Simulation summary

With r²SCAN+rVV10, we obtain for Zr3AlN(001)/monoclinic ZrO2(110) (remark: this method failed a lab check: work of separation) a W_sep of 2.10 J/m^2.